First-principles data

With DD-PBE0 on HSE06 geometries, we obtain for Ge on In's site next to Zn on In's site in bixbyite In2O3 (Ia-3) (charge +1, spin 1/2, on the In site with 6 O at a mean 2.18 Å and the In site with 6 O at a mean 2.19 Å, about C1 symmetry, nucleus: In with 6 O at 2.11 to 2.43 Å, 2.43 Å from the atom with the most spin) (remark: a lower, rearranged state exists) a quadrupolar coupling constant C<sub>Q</sub> of ¹¹⁵In of -134 MHz and a Voronoi spin population of the atom of -0.004 electrons.